Simulation summary

compound & space group & theory & real part of the dielectric function at 633 nm & imaginary part of the dielectric function at 633 nm \\
\hline
BaPdCuSb2 & No. 129 & r²SCAN & 1.3 & 6.4 \\